Computed values

Q: What does r2SCAN molecular dynamics give for the recoil ejection of F from the surface of Si(111), with one Cl on each top Si atom, then modified (Cl replaced by F: 7.8 per nm²) (kick along the outward normal to the F atom, which has 1 F-Si bond to the surface and is outermost, 1.15 nm² cell at 0 K, one trajectory after a recoil of 6.741 eV)?
A: The local magnetic moment in the atomic spheres of the F at 6.85 fs is 0.00 μB, the local magnetic moment in the atomic spheres of the F at 15.34 fs is 0.00 μB, the local magnetic moment in the atomic spheres of the F at 26.68 fs is 0.41 μB, the local magnetic moment in the atomic spheres of the F at 39.22 fs is 0.55 μB and the local magnetic moment in the atomic spheres of the F at 58.15 fs is 0.58 μB.